Computed values

the reaction SiHF2* → SiHF* + F* on Mo(110)
functional: RPBE//rev-vdW-DF2
remark: not checked against measurements
reaction energy for separately adsorbed reactants and products: -0.04 eV

amorphous SiO2 with 4.1 OH/nm², tetrakis(dimethylamido)titanium adsorbed on a full inhibitor layer of acetic acid (bound by AcOH + OH* → C2H3O2* + H2O; 3.4 per nm²), at a gas pressure of 10 Pa, in a 1.45 nm² simulation cell
functional: transition-state theory on HSE06-D3(BJ)//r²SCAN+rVV10
remark: not checked against measurements; one patch of a glass that a learned potential made; the slab has a lower form; with estimated vibrations
base-10 logarithm of the equilibrium fractional coverage of the intact adsorbate at 250 °C, without reactions: -8.5

ordered Hf0.5Zr0.5O2 (space group Pc, #7), aluminum-on-hafnium substitution, polar orthorhombic phase, Hf and Zr in alternate (001) planes, charge +1, spin 1, about C1 symmetry, nucleus: Zr with 7 O at 2.04 to 2.29 Å, 3.8 Å from the atom with the most spin
functional: DD-PBE0 on HSE06 geometries
remark: a lower, rearranged state exists; the isotropic part lacks core polarization
⁹¹Zr anisotropic hyperfine coupling constant b (A∥ = a + 2b): -0.20 MHz

otherwise H-covered Si(110), reaction Br* + H* → HBr(g) (recombinative desorption) at two bonded surface atoms (Ge-Br and Ge-H), 1.25 nm² cell
functional: rev-vdW-DF2//r²SCAN+rVV10
remark: not checked against measurements
energy change of reaction, final state = separated products: 2.02 eV
ΔE_rxn (adsorbed products, before desorption): 1.72 eV
energy needed to release the adsorbed product into the gas phase: 0.30 eV

amorphous 1:2:1 indium-gallium-zinc oxide, O atom (bonded to 2 In and 1 Ga; 2.40 Å from the defect) at an O vacancy holding one H (charge -1; as H on metal; the missing O was bonded to 1 In, 2 Ga and 1 Zn; nearest metals Ga at 1.8 Å, In at 2.0 Å, In at 2.2 Å, Zn at 2.5 Å and In at 3.2 Å)
functional: LAK on r²SCAN geometries
remark: such values missed their lab check; a learned potential made the glass; the structure isn't a minimum in HSE06; metals trap two of the electrons, and in HSE06 such forms are almost never as stable as charge +1
¹⁷O C_Q: 3.38 MHz

interstitial nitrogen at the (103)/[010] symmetric tilt boundary in MoSi2 (C11b structure), Γ = 1/0.99 atoms/nm²
functional: GGA-PBEsol
remark: not checked against measurements
Rice-Wang change in work of separation per solute atom, solute left in its as-cleaved position (negative if embrittling): -2.64 eV

amorphous MoO3 with 4.1 × 10¹⁴ OH/cm² (model of Mo native oxide), H2 adsorbed on a full inhibitor layer of (dimethylamino)trimethylsilane (bound by SiMe3(NMe2) + H* → SiC3H9* + C2H7N; 2.7 per nm²), slab cell with a surface area of 1.46 nm²
functional: r²SCAN+rVV10
remark: this method missed its lab check on layers' densities and losses; one patch of a glass that a learned potential made
energy change on adsorption of the intact molecule (negative if bound): -0.01 eV

Si-substituted β-Ga2O3 (C2/m, Si on Ga sites, Si/(Si+Ga) = 4.17 at.%, 1.6×10²¹ cm⁻³), charge-neutral periodic doping, site bonded to 4 oxygen atoms, cell fixed to the undoped r2SCAN lattice, dopant site symmetry m, no spin-orbit interaction
functional: TASK on r²SCAN geometries
remark: not checked against measurements
Fermi energy EF above the conduction-band minimum (CBM): 1.266 eV

clean ruthenium (0001) surface, dicarbonyl(cyclopentadienyl)(ethyl)ruthenium adsorbed on a full inhibitor layer of butanethiol (bound by BuSH → C4H9S* + ½ H2; 5.7 per nm²), less one molecule per cell,, slab cell with a surface area of 1.57 nm²
functional: rev-vdW-DF2//r²SCAN+rVV10
remark: not checked against measurements
energy change on adsorption of the intact molecule (negative if bound): -0.53 eV

hydroxylated monoclinic ZrO2(-111) surface bearing 4.5 bridging OH/nm², after 4.5 OH/nm² were substituted by F, reaction OH(surface) + 1/2 F2(g) → F(surface) + 1/2 O2(g) + 1/2 H2(g), A = 1.33 nm² per surface cell
functional: r²SCAN+rVV10
remark: not checked against measurements
mean ΔE_rxn from zero up to this coverage: -0.82 eV

amorphous In-Ga-Zn oxide (In:Ga:Zn = 3:1:2), Zn atom (bonded to 5 O at 2.02 to 2.12 Å), defect-free, quenched sample 4
functional: r²SCAN
remark: such values missed their lab check; a learned potential made the glass
C_Q(⁶⁷Zn): -18.0 MHz
electric field gradient asymmetry parameter: 0.09

TiCl adsorbed on Si/Ti-terminated C54-TiSi2(131) (axes a < b < c)
functional: rev-vdW-DF2
Bader net charge Q_ads: 0.45 e
work function change upon adsorption at one adsorbate per 1.11 nm²: -0.05 eV
highest harmonic vibrational frequency of the adsorbate: 305 cm-1

the aqueous cleavage of the Si-C bond of Si(OH)3-CH2SiH3 (a cluster model of SiC or SiCO) by HF2⁻, no further explicit waters, etchant at 1 mol/L, associative path
functional: ωB97M-V/SMD//B3LYP-D4
remark: this method missed its lab check; with so few waters the separated reactants lie too high, so the etchant seems too reactive
ΔEel(separated reactants → reactant complex): -46.4 kJ/mol
electronic energy ΔE of the first TS (formation of the silicon-fluorine bond) with the isolated reactants as zero: -11.6 kJ/mol
Eel(adduct intermediate) − Eel(separated reactants): -31.3 kJ/mol
electronic energy ΔEel of the second TS (H transfer with rupture of the Si–C bond) referenced to the infinitely separated reactants: 78.6 kJ/mol
relative electronic energy of the product complex (separated reactants set to zero): -158.5 kJ/mol

reaction HfF(NH3)(g) + e⁻ → HfF⁻(g) + NH3(g)
functional: B2GP-PLYP-D3(BJ)//ωB97X-D3(BJ)
remark: not checked against measurements
thermodynamic threshold energy at 0 K: 0.92 eV

one sodium atom on a free-standing graphene sheet with a double-vacancy defect
functional: rev-vdW-DF2 on r²SCAN+rVV10 geometries
remark: the same calculation in r2SCAN+rVV10 missed its lab check
depth of the deepest binding site below the free-atom energy (positive if bound): 1.77 eV
ETS (through-sheet penetration, free atom = 0): 2.76 eV
most favorable site energy, adatom on the perfect sheet as reference: -1.06 eV
energy at the through-sheet saddle point with respect to an adatom on the defect-free sheet: 3.47 eV

corundum (alumina), phosphorus-on-aluminum substitution, charge -4, atom: P with 2 O at 1.81 to 2.05 Å and 2 Al at 2.23 to 2.27 Å, part of the defect
functional: r²SCAN ΔSCF
remark: such values missed their lab check, which had only other elements
P 2p core-level shift with respect to P_Al in the +2 charge state: -11.02 eV
P 2p initial-state CLS vs. P_Al (q = +2): -10.87 eV
final-state component of the P 2p CLS (vs. P_Al with q = +2): -0.15 eV

one W atom filling a single Ni vacancy 4.0 Å beneath the Ni/Si-terminated (111) facet of NiSi, axis convention b < a < c
functional: r²SCAN+rVV10 on rescaled rev-vdW-DF2 geometries
remark: the same calculation in rev-vdW-DF2 missed its lab check on pure metals
E_f(W_Ni) vs. solid W and FM bulk Ni: 2.03 eV

anosovite-type tantalum(V) nitride, yttrium-on-tantalum substitution, Wyckoff position 4c, coordinated by 6 N at an average distance of 2.08 Å
functional: G₀W₀@r²SCAN + r²SCAN relaxation energies
remark: a charge may not be stable; less sure for a partly filled d or f shell; not converged with the cell's size; not checked against measurements
trap level Et − Ev (+4/+3): 0.14 eV

Sn-substituted Pca2₁ Hf0.5Zr0.5O2, 12.5% of cation sites, fully relaxed, one Hf14Zr14Sn4O64 SQS, uniform switching through the tetragonal P4_2/nmc structure
functional: r²SCAN+rVV10
remark: the tetragonal structure is no minimum here, so the path may pass by others
average relative displacement of anions and cations on polarization reversal: 0.544 Å
effective charge per anion over the polarization reversal path: -1.93 e

HfF4(100), reaction Hf* + 4 F* + HNMe2(g) → Hf vacancy + HfF3(NMe2)(g) + HF(g) at a top Hf atom (originally bonded to 6 F), 1.52 nm² cell
functional: rev-vdW-DF2//r²SCAN+rVV10
remark: r2SCAN+rVV10 missed its lab check on which materials etch
overall reaction energy per removed atom: 3.75 eV

ZrCp(NMe2)3 adsorbed on β-Si3N4(0001) with 6.0 OH and 6.0 NH per nm², coverage 0.67 per nm², intact
functional: r²SCAN+rVV10
remark: the surface is metastable, as it has a lower form; at best metastable, as a reacted form is lower in r2SCAN+rVV10
sum of the net atomic Bader charges over the adsorbate: 0.04 e
vacuum level shift ΔE_vac due to adsorption: -0.54 eV

interstitial H near the interfaces of the Si(001)/SiO2/Hf0.5Zr0.5O2 stack, 1.0 Å into the Si from interface 1, the upper (001) face of Si against SiO2, bonded to 2 Si at charge +1, bonded to 1 Si at charge -1
functional: HSE
remark: one site in one model; shallow levels aren't counted; its depth differs with its charge
stable charge state at the Si VBM: 1 e
most stable charge state for a Fermi level at the Si conduction-band edge: -1 e

unimolecular gas-phase decomposition of As(NH2)3 to As(NH2)2 + NH2
functional: CCSD(T)//ωB97X-D3(BJ)
remark: not checked against measurements
energy required to break the bond at T = 0 K: 3.03 eV

Mn_Ni at the Σ5 (310)[001] STGB of CsCl-type NiAl, Γ = 1/0.78 atoms/nm²
functional: r²SCAN
remark: not checked against measurements
minimum segregation energy over all sites, relative to a substitutional site in bulk NiAl (negative if bound): -0.69 eV